Simulation summary

Task: estimate the optB88-vdW result for NiHfSi<sub>4</sub> (R-3m).
Answer: density of states within about 0.2 eV of the Fermi energy 0.330 states/eV per atom

Q: What does DFT (r2SCAN) give for a (001) film of AlN (about 8 Å thick, with In for the outermost Al)?
A: The mean nearest-neighbour distance is 2.020 Å, the vertical height h between the lowest and highest atoms is 6.876 Å and the nearest-neighbor distance between a substituted site and the rest of the film is 2.024 Å.

Q: What does DFT (PBE) give for the (11-20) surface of Si2CGe (P3m1) (8.7 Å film) (remark: doubtful)?
A: The density of states within about 0.2 eV of the Fermi energy is 0.143 states/eV per atom.

Q: What does hybrid DFT (HSE06) give for a sheet of ScBiSeTe<sub>2</sub>?
A: The computed largest gap near E<sub>F</sub> is 1.249 eV and the computed gap between the highest occupied and lowest unoccupied levels is 1.249 eV.

Task: estimate the DFT (PBE) result for a neutral gallium vacancy in gallium antimonide (in the gallium-rich limit, using a cell of 32 atoms) (remark: doubtful).
Answer: defect formation enthalpy ΔH<sub>f</sub> 1.57 eV

Q: What does DFT (PBE) give for a neutral aluminum vacancy (next to 8 Al, 1 Nb and 3 Ti) in Al<sub>6</sub>NbTi (C2/m) (24-atom simulation cell, with respect to the elemental phases)?
A: The defect formation enthalpy ΔH<sub>f</sub> is 2.65 eV.

Q: What does DFT (r2SCAN) give for a lead-on-scandium substitution (next to 2 Se and 4 Te) in Ge<sub>2</sub>Sc<sub>2</sub>SeTe<sub>4</sub> (Cm) (sublattice concentration 1/8)?
A: The a is 13.44 Å, the unit-cell edge length b is 5.812 Å, the c-axis length is 9.498 Å, the average distance from the dopant site to its 6 nearest neighbors is 3.141 Å and the relative change in volume per atom is 2.615 %.

Task: estimate the DFT (PBEsol) result for HfGeSi<sub>4</sub>N<sub>8</sub> (P1) (remark: doubtful).
Answer: directional harmonic mean hole mass ⟨1/m<sub>h</sub>*⟩⁻¹ 1.458 m_e

Task: estimate the rSCAN result for a palladium-on-gold substitution in yuanjiangite (SnAu) (25% Pd-doped).
Answer: density of states within about 0.4 eV of the Fermi energy 0.339 states/eV per atom

Task: estimate the SevenNet-l3i5 (machine-learned potential) result for a sheet of indium monoselenide.
Answer: average two-dimensional elastic modulus E<sub>2D</sub> 39.49 N/m

Task: estimate the PET-OMat-S (machine-learned potential) result for a neutral titanium vacancy in Ti<sub>3</sub>Se<sub>4</sub> (P6<sub>3</sub>/m) (in the titanium-rich limit, using a cell of 28 atoms).
Answer: defect formation enthalpy ΔH<sub>f</sub> 2.32 eV

Task: estimate the DFT (PBEsol) result for Nb<sub>2</sub>LiNaO<sub>6</sub> (R3).
Answer: V/N 11.9 Å^3/atom